* tetragonal Sr$_2$NiZn$_4$Ga$_3$ (space group P$\bar{4}$m2): r²SCAN ħω_p (intraband, unscreened) 4.76 eV, lowest bare plasma energy over all polarisations 3.38 eV, position of the lowest plasmon resonance 12.10 eV, quasi-static Q$_{LSPR}$ (−ε$_1$/ε$_2$) at 633 nm 0.25, α$_s$ (opaque sample) 35 %, daylight transmittance of a 10 nm film 26 %
* TaNb2Mo (space group P4/mmm): r²SCAN ħω_p (intraband, unscreened) 7.86 eV, lowest bare plasma energy over all polarisations 7.80 eV, position of the lowest plasmon resonance 11.69 eV, quasi-static Q$_{LSPR}$ (−ε$_1$/ε$_2$) at 633 nm 0.09, α$_s$ (opaque sample) 33 %, daylight transmittance of a 10 nm film 19 %